crystal  system  method  remark  E_seg vs. substitutional solute in bulk Cu (E_seg < 0: segregation favored) [eV]
Zr at the Σ7 (321)[-111] symmetric tilt grain boundary in fcc Cu  substituting for Cu 1.6 Å from the boundary plane, one solute atom per 0.96 nm²  r²SCAN  this method missed its lab check  -0.78